formula & symmetry & case & method & remark & surface energy [J/m²] \\
\hline
Pb5ZrTi4O15 & Cmm2 & (130) surface & r²SCAN+rVV10 & - & 1.18 \\
Pr5Fe2B6 & R-3m & (0001) surface & DFT (r2SCAN) & - & 0.78 \\
tetragonal Cu3AsS4 & - & (110) face & DFT (r2SCAN) & - & 0.38 \\
Ca12Be17O29 & F-43m & (311) surface & DFT (r2SCAN) & may be polar & 1.58 \\
La3YO6 & R-3, no. 148 & (12-32) face & DFT (r2SCAN) & - & 1.08 \\
Y3Ni3Ga8 & Immm, no. 71 & (100) face, NSP calculation & DFT (r2SCAN) & - & 1.39 \\
KNa2ScI6 & R3, no. 146 & (01-15) face & r²SCAN+rVV10 & - & 0.20 \\
Pb4SeS3 & R-3m, no. 166 & (01-18) face & DFT (r2SCAN) & - & 0.24 \\